Compound & Symmetry & Case & Functional & Remark & Result \\
\hline
wurtzite AlN & P63mc & Ca on Al's site next to a vacancy of N, charge -1, spin 1/2, about C1 symmetry, nucleus: Al with 3 N at 1.88 to 1.94 Å, 3.17 Å from the atom with the most spin & r2SCAN on HSE06 geometries & the sign means little, as η is near 1 & quadrupole coupling constant C$_{Q}$(²⁷Al) 3.96 MHz \\
theta-Al2O3 & C2/m & Si on Al's site, charge 0, spin 1/2, on the Al site with 4 O at a mean 1.77 Å, about C1 symmetry, nucleus: Al with 6 O at 1.86 to 2.00 Å, 3.29 Å from the atom with the most spin & DD-PBE0 on HSE06 geometries & this charge is never the stable one & quadrupole coupling constant C$_{Q}$(²⁷Al) 2.60 MHz; net spin within the atom's Voronoi cell 0.010 electrons \\